Computed values

At the ωB97M-V/SMD//B3LYP-D4 level, the first intermediate in the aqueous cleavage of the B-O bond of B(OH)2-OSi(OH)3 (a cluster model of borosilicate glass) by water (6 further explicit waters, in pure water, associative path; at this point: adduct) shows a WBI of the B–O bond to the leaving group of 0.80, an IAO partial charge of the central B of 0.89 e and a leaving-oxygen IAO charge of -0.90 e. At the DFT (r2SCAN) level, P_Si–H complex near the SiO2/Si(001) interface (model 3) (located in Si, interface 1 at a distance of 3.4 Å) (remark: one site in one model; this method missed its lab check) shows a Si-H bond length, charge state 0 of 1.475 angstrom, an ω_e of the Si-H stretch, charge state 0 of 2207 cm^-1, an anharmonic Si-H stretch wavenumber, charge state 0 of 2125 cm^-1, a harmonic Si-D stretch wavenumber at charge state 0 of 1588 cm^-1 and an anharmonic Si-D stretching frequency, charge state 0 of 1545 cm^-1. According to DD-r²SCAN, the Mg_Zn–N_O center in indium gallium zinc oxide (InGaZnO4) [P2/m] (ordered cation arrangement, at the O site with 2 Ga and 2 Zn nearest neighbours, mean distance 2.03 Å, net magnetization 1 μB in charge state +2 and 0 μB in charge state +1, metastable structure in charge state +2) (remark: one charge is never the lowest (negative U); the pair isn't bound at some charges; such values missed their lab check) has a lattice relaxation energy in charge state +2, starting from the relaxed structure of charge state +1 of 1.49 eV, a Huang–Rhys factor on the q = +2 potential energy surface, starting from the q = +1 structure of 37, an effective mode energy in charge state +2, one-dimensional +2/+1 configuration coordinate of 37 meV, a lattice relaxation energy in charge state +1, starting from the relaxed structure of charge state +2 of 1.62 eV, a Huang–Rhys factor on the q = +1 potential energy surface, starting from the q = +2 structure of 38 and an effective mode energy in charge state +1, one-dimensional +2/+1 configuration coordinate of 40 meV. According to DD-PBE0, H_i in a-In-Hf-Zn-O (In:Hf:Zn = 3:1:2) (remark: a learned potential made the glass; the activation energy is too high, to judge by measurements on In-Ga-Zn oxides) has a standard deviation across samples of the long-range diffusion barrier starting from the lowest-energy site, charge +1 of 0.20 eV.